Simulation summary

compound, case, method, remark, result
bare NiO(100) surface, "reaction NiCl2(NH3)* + 2 H* (on O) → Ni vacancy holding 2 H + NiCl2(NH3)(g) at a top Ni atom (originally bonded to 5 O), 1.38 nm² supercell", r2SCAN+rVV10, not checked against measurements, ΔE_des of the etch product 2.99 eV
Ta(110) (clean surface), "intact adsorbed SiMe3Cl, coverage = 0.81/nm2", r2SCAN on r2SCAN+rVV10 geometries, "at best metastable, as a reacted form is lower", work function with the adsorbate present 3.33 eV
reaction Rh(C2H4)2(acac)* → Rh(C2H4)2* + acac* on Rh(111) precovered with 5.7 NH per nm², "1.57 nm² cell, acac: acetylacetonate", rev-vdW-DF2, "this method missed its lab check on clean surfaces' barriers; the barrier may be far too high, as the path may not begin at the reactant's lowest pose; it binds differently on the clean surface", "ETS(covered) − ETS(clean), both relative to the gas phase 1.83 eV"
diffusion of B in the plane of the coincidence interface of Cu(111) with Si-terminated 3C-SiC(111), "surface cell ratio 13:9, misorientation 13.9°, ε1 = -1.4% and ε2 = -1.4% in SiC", DFT-PBEsol, the same calculation in r2SCAN missed its lab check; an idealized interface, "[-101] diffusion activation energy, migration plus any defect formation 1.43 eV; [1-21] diffusion activation energy, migration plus any defect formation 1.43 eV; change in diffusion activation energy from bulk to boundary (direction of lowest activation energy) 0.45 eV; Qgb,min − Q_bulk + E_seg -0.56 eV"